First-principles data

With DFT-r2SCAN, we obtain for the point defect Coᵢ in Hf₁₂TiN₇ (space group R-3) a binding energy (BE) of one additional Co atom of -1.48 eV, a ΔV on adding one Co atom of 13.7 Å³ and a Δμ_tot of the cell upon incorporation of a single Co atom of 0.00 Bohr magnetons.
With r2SCAN+rVV10, we obtain for the point defect Coᵢ in ZB InP (remark: may include the filling of a band) a binding energy (BE) of one additional Co atom of -2.64 eV.
Calculations on the point defect Coᵢ in Hf₅N₂ (space group C2/c) with DFT-r2SCAN yield a binding energy (BE) of one additional Co atom of -1.34 eV, a ΔV on adding one Co atom of 12.5 Å³ and a Δμ_tot of the cell upon incorporation of a single Co atom of 0.00 Bohr magnetons.
With DFT (LDA), we obtain for the point defect Coᵢ in TaV₂C₂ (space group R-3m) a binding energy (BE) of one additional Co atom of -1.42 eV, a ΔV on adding one Co atom of 10.5 Å³ and a Δμ_tot of the cell upon incorporation of a single Co atom of 0.00 Bohr magnetons.
With DFT-r2SCAN, we obtain for the point defect Coᵢ in Ta₃Ga₂N (space group P4₁32) a binding energy (BE) of one additional Co atom of -3.31 eV, a ΔV on adding one Co atom of 14.1 Å³ and a Δμ_tot of the cell upon incorporation of a single Co atom of 0.00 Bohr magnetons.
With r2SCAN+rVV10, we obtain for the point defect Coᵢ in In₈As₇P (space group F-43m) a binding energy (BE) of one additional Co atom of -2.55 eV, a ΔV on adding one Co atom of 17.1 Å³ and a Δμ_tot of the cell upon incorporation of a single Co atom of 1.96 Bohr magnetons.